When CaSnF6 (space group Fm-3m) is calculated with r²SCAN shifted to the HSE06 gap, the refractive index in the long-wavelength limit is 1.35, the optical dielectric constant is 1.81, the index of refraction n for 589 nm light is 1.35, the Abbe's number is 92, the optical absorption edge at 1 μm⁻¹ (direct transitions only) is 8.69 eV and the calculated blueshift of the absorption onset from the bandgap is 0.60 eV.

When alpha-Sb5O7I is calculated with r²SCAN+rVV10 shifted to the HSE06 gap, the refractive index in the long-wavelength limit is 2.23, the optical dielectric constant is 4.98, the index of refraction n for 589 nm light is 2.34, the zero-frequency electronic birefringence Δn(0) is 0.044, the optical anisotropy Δn (589 nm) is 0.058 and the Abbe's number is 16. In the lab, it shows a refractive index of 2.25 (2MC (alpha), n1, first main vibration direction in the a-c plane). In the lab, Sb5O7I (2MA (beta), Pc) shows a size of the birefringence of 0.035 (at 632.8 nm, 298 K, in the a-c plane).

When C30H22F10N2O4 (space group No. 2) is calculated with r²SCAN+rVV10 shifted to the HSE06 gap, the refractive index in the long-wavelength limit is 1.74, the optical dielectric constant is 3.01, the index of refraction n for 589 nm light is 1.79, the zero-frequency electronic birefringence Δn(0) is 0.436, the optical anisotropy Δn (589 nm) is 0.524 and the Abbe's number is 15.

We ran r²SCAN shifted to the HSE06 gap on Cs3Rh2H9 (space group No. 194) and found that its refractive index in the long-wavelength limit is 1.80, its optical dielectric constant is 3.24, its index of refraction n for 589 nm light is 1.85, its zero-frequency electronic birefringence Δn(0) is 0.161, its optical anisotropy Δn (589 nm) is 0.191 and its Abbe's number is 21.